Cu2O (space group Pn-3m)
functional: rigid-ion Morse (force field)
minimum optical phonon frequency ω_min at the Γ point (imaginary modes negative): -32.34 cm⁻¹

HfSiC2 (space group P-4m2)
functional: vdW-DF-cx
minimum optical phonon frequency ω_min at the Γ point (imaginary modes negative): 212.6 cm⁻¹